DFT results

When the point defect As_{N} (site 4 of 8) in YSc6GaN8 (Pmm2) (1-in-16 replacement) is calculated with r2SCAN+rVV10+SOC, the calculated HOMO-LUMO energy gap ΔEHL is 0.107 eV. When Hf substituting for Nb (next to 2 Cu and 12 Nb) in Nb3Cu2 (I4/mmm) (1 in 15) is calculated with rMS-RPBEl, the N(E) within ~0.4 eV of EF is 0.639 states/eV per atom.